Relaxed structures from a DFT study of the aqueous cleavage of the In-O bond of In(OH)2(H2O)-OZn(OH)(H2O)2 (a cluster model of an oxide of In, Ga, Zn or Sn, such as IGZO or ITO) by F⁻; 3 further explicit waters

They can include metastable forms and fragments. Learned potentials proposed many of the starting structures.

An intermediate (1 F, 15 H, 1 In, 10 O and 1 Zn atoms, charge -1, singlet), relaxed in B3LYP-D4 in a continuum of water:
28
pbc="F F F"
O 1.122 0.095 4.092
Zn 0.655 0.689 2.345
O 2.227 -1.756 -0.099
O 2.073 1.736 1.296
O 0.072 -0.492 0.859
In -0.681 0.468 -1.02
O 0.561 -1.145 -2.193
O -1.776 1.985 0.083
O -2.273 -0.964 -0.972
F -1.245 1.227 -2.911
O -0.771 2.15 2.364
O 1.183 1.549 -1.037
O -1.466 -2.96 -2.434
H 1.559 -0.767 4.049
H 2.231 -2.683 0.18
H 1.246 -1.489 -1.568
H -0.585 -1.142 1.152
H 1.754 1.691 0.292
H -0.048 -1.904 -2.374
H -1.707 2.839 -0.368
H -3.097 -0.538 -1.252
H 1.456 -1.339 0.377
H -1.24 2.123 1.413
H -1.465 2.015 3.026
H 1.047 2.427 -1.421
H 2.951 1.327 1.327
H -1.886 -2.931 -3.306
H -1.898 -2.214 -1.899

An intermediate (1 F, 15 H, 1 In, 10 O and 1 Zn atoms, charge -1, singlet), relaxed in B3LYP-D4 in a continuum of water:
28
pbc="F F F"
O 1.284 0.759 3.558
Zn 0.569 1.187 1.84
O -1.005 2.227 1.385
O 2.112 1.777 0.63
O 0.053 -0.501 0.709
In -0.352 -0.195 -1.717
O 0.886 -1.915 -2.027
O -1.607 1.559 -0.981
O -2.126 -1.326 -1.387
F -0.809 0.26 -3.72
O 1.312 1.143 -1.663
O 1.833 -2.41 0.346
O -2.304 -1.58 1.189
H 0.576 0.698 4.214
H -1.376 1.866 -0.013
H -0.862 3.179 1.486
H -0.803 -0.911 1.037
H 2.945 1.314 0.81
H 1.587 -1.686 -2.655
H -2.549 1.326 -0.97
H -2.033 -2.192 -1.812
H 0.75 -1.224 0.732
H 1.826 1.52 -0.346
H 1.086 1.959 -2.134
H 2.745 -2.092 0.414
H 1.568 -2.279 -0.626
H -2.357 -1.522 0.176
H -2.949 -0.938 1.522

The reactants' complex (1 F, 15 H, 1 In, 10 O and 1 Zn atoms, charge -1, singlet), relaxed in B3LYP-D4 in a continuum of water:
28
pbc="F F F"
O -2.098 -2.21 1.011
Zn -0.952 -0.875 0.189
O 0.749 -1.518 1.385
O 0.123 -1.195 -1.574
O -0.542 1.053 0.624
In 1.432 1.663 0.064
O 2.308 0.246 -1.233
O 0.334 2.44 -1.847
O 2.079 0.71 1.869
F -1.057 0.654 -2.996
O -0.954 -2.619 3.319
O 2.151 3.575 0.391
O -2.632 -0.058 -1.097
H -3.033 -1.971 0.94
H 1.307 -0.723 1.66
H 0.366 -1.902 2.204
H 1.029 -0.767 -1.454
H -0.308 -0.595 -2.242
H 2.992 -0.237 -0.745
H 0.951 2.797 -2.504
H -1.208 1.614 0.2
H 3.042 0.613 1.881
H -0.858 -3.573 3.451
H -1.506 -2.518 2.478
H 1.859 4.155 -0.329
H -0.212 1.734 -2.329
H -3.218 -0.764 -1.409
H -2.145 0.269 -1.908
